Simulation summary

LAK with a full core hole on r2SCAN geometries run on amorphous mixed oxide of indium, gallium and zinc in the atomic proportions 1:1:2, O atom (neighbours Ga at 1.82 Å (which has 4 O), Zn at 1.90 Å (4 O), In at 2.10 Å (6 O)), sample 7, generated by quenching, no defect introduced, smeared by 1 eV, energy axis anchored to the peak position measured for ZnO (remark: not checked against measurements; a learned potential made the glass) finished: oxygen K-edge photoabsorption cross section at peak 1 of 2 = 1.05 Mb, σ_peak (O K-edge, 2nd of 2 peaks) = 0.64 Mb
r2SCAN+rVV10 run on amorphous SiOCN with 11% H (modelled as Si40O40N18C10H14), reaction Si-C + CH3OH → Si-OCH3 + H-C of one molecule with one Si-C bond, at one 1.98 Å bond picked for a low transition state and for a low product, with the attacked Si bonded to 2 O, 1 N and 1 C, and the leaving C to 2 H and 2 Si at angles of 97°, 109° and 140° to the bond, with the molecule beside it, before it reacts (remark: the glass is a bond-switching model) finished: interatomic distance from the attacked Si center to the leaving-group C = 2.10 Å, distance between the attacked Si and the O of the molecule = 1.90 Å, distance between the attacking molecule's oxygen and the transferring hydrogen = 0.99 Å, separation between the departing carbon and the hydrogen being transferred = 2.41 Å
r²SCAN run on titanium monosilicide (space group Pnma), vacancy-mediated copper diffusion, Si-site substitution plus Si vacancy, b < c < a cell convention finished: Q_Bader(Cu), lowest-energy state = -1.20 e, magnetic moment of Cu in the lowest-energy state = 0 μB, defect relaxation volume in the ground state = -2.3 Å^3, nearest copper-silicon separation in the lowest-energy state = 2.30 Å, nearest copper-titanium separation in the lowest-energy state = 2.59 Å
HSE06 run on C (space group Fd-3m), Na on C's site, charge -1, spin 1, about C2v symmetry, nucleus: Na with 12 C at 1.87 to 2.57 Å, part of the defect, 1.87 Å from the atom with the most spin (remark: the isotropic part lacks core polarization) finished: isotropic ²³Na HFCC = -18.5 MHz, axial component (A∥ − A_iso)/2 of the sodium-23 hyperfine tensor = -17.8 MHz
LDA run on wz-GaN:Ca,Zr with 8.33% Ca and 8.33% Zr as percentages of all cation sites, (0001) layer under equibiaxial strain of 0%, one Ga40Ca4Zr4N48 special quasi-random cell, domain-wall-free polarity inversion through the h-BN-like layered structure (remark: not checked against measurements) finished: ferroelectric switching barrier = 427.2 meV per formula unit, energy difference between the reversed and initial states at fixed dopant positions = 13.0 meV per formula unit, half of the polarisation reversal 2P_s along the c-axis = 125.2 μC/cm2
r2SCAN on HSE06 geometries run on theta-aluminium oxide, pair made of nitrogen replacing oxygen and an aluminum monovacancy, charge -2, spin 1, on the Al site with 4 O at a mean 1.77 Å and the O site with 3 Al at a mean 1.83 Å, about Cs symmetry, nucleus: Al with 6 O at 1.84 to 1.96 Å, part of the defect, 3.53 Å from the atom with the most spin finished: ²⁷Al quadrupolar coupling constant = 4.68 MHz, net spin within the atom's Voronoi cell = 0.000 electrons
r2SCAN with semicore states run on amorphous In-Zn-O with In:Zn = 5:1, O atom (bonded to 4 In at 2.12 to 2.39 Å), no defects, quench #3 (remark: such values missed their lab check; a learned potential made the glass; the sign means little, as η is near 1) finished: ¹⁷O quadrupolar coupling constant C_Q = 2.66 MHz
r2SCAN+rVV10 run on clean Ta(110), surface Ta atom (bonded to 10 Ta, and to Cl of the adsorbate; 0.1 Å above the adsorbate-free surface's top heavy atom; one of 5 alike) beside reacted TaCl5 (split into Cl3Ta (on Ta) and 2 × Cl (on Ta)), adsorbed at a surface density of 0.81 × 10¹⁴ per cm² (remark: other products may be lower) finished: shortest Ta–Ta bond length = 2.79 Å, upper end of the Ta–Ta bond-length range = 3.42 Å, Ta–Cl(ads) bond length = 2.57 Å
DD-RSH-CAM run on B-niobia (space group C2/c), lanthanum replacing niobium (remark: less sure for a partly filled d or f shell) finished: transition level ε(0/2-) measured from the VBM = 2.26 eV, transition level ε(0/2-) measured down from the CBM = 2.56 eV
DD-PBE0 on HSE06 geometries run on tetragonal rutile stannic oxide, nickel replacing tin, charge -1, spin 3/2, about D2h symmetry, nucleus: Sn with 6 O at 2.06 to 2.07 Å, 5.74 Å from the atom with the most spin, mean of 8 alike (remark: the ground state is unsure) finished: net spin within the atom's Voronoi cell = 0.000 electrons
HSE06+D3(BJ) run on O_i near the a-HfO2/1L-MoS2 interface, 0.4 Å into the monolayer MoS2 from interface 1, bonded to 3 Hf at charge +1, bonded to 3 Hf at charge -2 (remark: one site in one model; its depth differs with its charge) finished: total spin magnetic moment (q = -2) = 0.00 μB, shortest bond length of the O atom, to Hf, charge state -2 = 2.064 Å, net atomic charge on the O atom from IAO population analysis, charge state -2 = -0.77 e
RPBE//rev-vdW-DF2 run on reaction Ru(Me-amd)2(CO)2(g) → Ru(s) + 2 C2H4(g) + 4 HCN(g) + 2 CO(g) + 3 H2(g), Me-amd: N,N'-dimethylacetamidinate (remark: this method missed its lab check, putting depositions too far uphill) finished: reaction free energy at 200 °C with each gas at 1 bar = -0.28 eV
ωB97X-D3(BJ) run on gas-phase reaction between TaI5 and SiHCl yielding the insertion product Ta(SiHClI)I4 (remark: the bond is only partly broken in the product) finished: Ta···I separation in the product after cleavage of this bond = 3.00 Å, residual Ta···I Mayer bond order in the product after cleavage of that bond = 0.50, product Ta-Si bond length (bond formed by the reaction) = 2.56 Å, Mayer bond order of the product's new tantalum–silicon bond = 0.88, product Si-I bond length (bond formed by the reaction) = 2.48 Å, Mayer bond order of the product's new silicon–iodine bond = 0.92
HSE06 run on interstitial H near the interface of amorphous Al2O3 on amorphous Si3N4, 2.3 Å into the amorphous Si3N4 from interface 2, bonded to 1 N at charge +1, bonded to 1 Al + 1 Si at charge -1, Fermi level at the VBM of amorphous Si3N4, against H2 molecules (remark: one site in one model; its depth differs with its charge; not checked against measurements) finished: E_form(q = -1) = 2.01 eV
HSE06 on r2SCAN geometries run on amorphous In-Ga-Zn oxide (In:Ga:Zn = 5:1:6), In atom (bonded to 4 O; to 6 O without the defect; 2.23 Å from the defect) at an O vacancy holding one H (charge -1; as H on metal; the missing O was bonded to 4 In; nearest metals In at 1.5 Å, In at 2.1 Å, In at 2.2 Å, In at 2.5 Å and Zn at 3.7 Å) (remark: such values missed their lab check, which had only other elements; a learned potential made the glass; it may ionize in a larger cell; metals trap two of the electrons, and in HSE06 such forms are almost never as stable as charge +1) finished: C_Q(¹¹⁵In) = -269 MHz
HSE06 run on monoclinic zirconium oxide (space group P21/c), sulfur replacing oxygen, at the 4e position, surrounded by 3 zirconium and 1 oxygen atoms averaging 2.21 Å away finished: S displacement from the ideal lattice site, charge state +4 = 2.00 Å
RPBE ΔSCF on r2SCAN+rVV10 geometries run on clean Al(111), Cl atom (in Cl2HSi; bonded to Si) of reacted SiHCl3 (split into Cl2HSi (on Al) and Cl (on Al)), adsorbed at a surface density of 0.91 × 10¹⁴ per cm² (remark: not checked against measurements; other products may be lower) finished: ΔBE(Cl 2p3/2) vs. Cl bonded to Si in SiHCl3(g) (adsorbate-free surface work function Φ added) = -3.25 eV
r²SCAN run on wz-GaN:Ca,Nb with 25% Ca and 12.5% Nb as percentages of all cation sites, unstressed, one Ga30Ca12Nb6N48 SQS, uniform polarity inversion across the flat-layer hexagonal state (remark: not checked against measurements) finished: ferroelectric switching barrier = 225.9 meV per formula unit, energy difference between the reversed and initial states at fixed dopant positions = 13.2 meV per formula unit, half of the polarisation reversal 2P_s along the c-axis = 116.3 μC/cm2
HSE06 run on wurtzite AlN (space group P63mc), Zr on Al's site, charge 0, spin 1/2, about Cs symmetry, nucleus: Al with 4 N at 1.87 to 1.92 Å, 2.95 Å from the atom with the most spin, mean of 2 alike (remark: the isotropic part lacks core polarization) finished: ²⁷Al principal hyperfine constant Aii (smallest in magnitude) = 4.02 MHz, intermediate-magnitude principal value of the ²⁷Al hyperfine tensor = 5.49 MHz, aluminum-27 A-tensor principal value with the largest magnitude = 6.03 MHz
HSE06 ΔSCF on r2SCAN+rVV10 geometries run on pristine β-Si3N4(0001), C atom (in C8H12Pt; bonded to 3 H and Pt; C-Pt 2.00 Å) of reacted Pt(MeCp)Me3 (split into C9H15Pt (on N and Si) and H (on N)), adsorbed at a surface density of 0.67 × 10¹⁴ per cm² (remark: its lab check passed, but had no case like this; the surface is metastable, as it has a lower form; other products may be lower) finished: C 1s binding energy (referenced to the vacuum level of the adsorbate-free surface, calibrated to one measured line) = 290.46 eV
HSE06 run on monoclinic hafnium dioxide, pair made of nitrogen replacing oxygen and yttrium replacing hafnium, charge +3, spin 1/2, on the O site with 3 Hf at a mean 2.08 Å, about C1 symmetry, nucleus: Hf with 7 O at 2.03 to 2.49 Å, 3.41 Å from the atom with the most spin finished: net spin within the atom's Voronoi cell = 0.006 electrons, l = 1 component of the spin population in the atom's PAW sphere = 0.001 electrons, Nd↑ − Nd↓ in the atom's PAW sphere = 0.004 electrons
RPBE run on a 3-atom Ta cluster on bare RuAl(110), lowest form found, unreacted with the surface (remark: the same calculation in r2SCAN+rVV10 missed its lab check) finished: Eb/n relative to isolated adatoms (positive = attractive) = -0.10 eV, energy cost of splitting off one atom as an isolated adatom = 0.28 eV, formation energy per atom relative to the bulk metal = 0.86 eV, average energy per atom needed to remove all atoms of the cluster from the surface to vacuum as free atoms = 6.62 eV
transition-state theory with Eckart tunneling on ωB97M-V//ωB97X-D3(BJ) run on gas-phase proton-transfer reaction Si(CH3)(OCH3)3 + CH3OH → Si(OCH3)4 + CH4 (remark: this method missed its lab check on rates) finished: log10 of the fraction of collisions leading to reaction at 100 °C (high-pressure limit) = -28.7, log10 of the fraction of collisions leading to reaction at 200 °C (high-pressure limit) = -24.1, log10 of the fraction of collisions leading to reaction at 300 °C (high-pressure limit) = -21.0, log10 of the fraction of collisions leading to reaction at 400 °C (high-pressure limit) = -18.8
harmonic transition-state theory on r2SCAN+rVV10//rev-vdW-DF2 run on ZrBr4* + AlI3* → AlBrI3* + ZrBr3* on the Al-terminated D023 ZrAl3(110) surface (remark: the same calculation in rev-vdW-DF2 missed its lab check on barriers; further bonds break past the saddle) finished: 200 °C forward rate constant per site at unit coverages, log10(k/s⁻¹) = -5.8, 300 °C forward rate constant per site at unit coverages, log10(k/s⁻¹) = -2.4, 400 °C forward rate constant per site at unit coverages, log10(k/s⁻¹) = -0.1, log10 of the backward rate constant in site⁻¹ s⁻¹ at 300 °C and unit coverages = 11.1